1. Pb₂SeTe (space group #59), neutral lead self-interstitial, 32-atom cell, chemical potentials of the pure elements: DFT (PBEsol) formation energy 1.97 eV
2. Zn₃Cu₂Ni (space group #164), neutral nickel-on-zinc antisite (next to 5 Cu and 3 Ni), 36-atom cell, chemical potentials of the pure elements: r2SCAN meta-GGA (remark: doubtful) formation energy 0.52 eV
3. Co₂YP₂ (space group #164), neutral cobalt monovacancy, 30-atom cell, chemical potentials of the pure elements: DFT-LDA (remark: doubtful: it includes the strain energy of another functional's geometry) formation energy 1.85 eV
4. Ta₅As₂P₃ (space group #187), neutral tantalum monovacancy (site 3 of 3), 30-atom cell, chemical potentials of the pure elements: r²SCAN+SOC (remark: doubtful: it includes the strain energy of another functional's geometry) formation energy 4.46 eV
5. In4Al4As3Sb5 (space group Cm), neutral Al vacancy (next to 2 As and 2 Sb), 32-atom cell, from the pure elements: PET-OMat-S (machine-learned potential) formation energy 2.49 eV
6. La2HfZrPt2 (space group C2/c), neutral Pt-on-Hf antisite, 24-atom cell, from the pure elements: DFT (PBEsol) formation energy -0.05 eV
7. HfZrCGe (space group P-6m2), neutral Hf vacancy, 32-atom cell, from the pure elements: PET-MAD-S 1.6 (machine-learned potential) formation energy 4.62 eV
8. AlGa₂BAs₄ (space group #8), neutral arsenic monovacancy (site 4 of 4), 48-atom cell, chemical potentials of the pure elements: r2SCAN meta-GGA formation energy 3.85 eV
9. In₄P₃Sb (space group #1), neutral indium monovacancy (site 2 of 4), 32-atom cell, chemical potentials of the pure elements: MS-PBEl (remark: doubtful: it includes the strain energy of another functional's geometry) formation energy 2.12 eV
10. ZnCdO₂ (space group #65), neutral fluorine interstitial, 32-atom cell, chemical potentials of the pure elements: HSE06 hybrid DFT (remark: doubtful: it includes the strain energy of another functional's geometry) formation energy -0.29 eV
11. SnSrGeO₅ (space group #15), neutral tin monovacancy, 32-atom cell, chemical potentials of the pure elements: DFT (PBEsol) formation energy 11.74 eV
12. Ca₆GeO₈ (space group #225), neutral oxygen monovacancy (6-fold site), 30-atom cell, chemical potentials of the pure elements: DFT (PBEsol) formation energy 7.01 eV
13. Pb4SnS5 (space group C2/m), neutral Sn-on-Pb antisite (site 1 of 2), 30-atom cell, from the pure elements: r²SCAN+rVV10 formation energy 0.51 eV
14. Ag₄CaP₂ (space group #65), neutral calcium self-interstitial, 35-atom cell, chemical potentials of the pure elements: BEEF-vdW (remark: doubtful: it includes the strain energy of another functional's geometry) formation energy 3.86 eV
15. SrRhZnIn (space group R3m), neutral Rh-on-In antisite, 32-atom cell, from the pure elements: SOGGA11 (remark: doubtful: it includes the strain energy of another functional's geometry) formation energy 0.38 eV
16. InGaSTe (space group Pm), neutral S vacancy (next to 1 Ga and 2 In), 32-atom cell, from the pure elements: r2SCAN meta-GGA (remark: doubtful: it includes the strain energy of another functional's geometry) formation energy 2.52 eV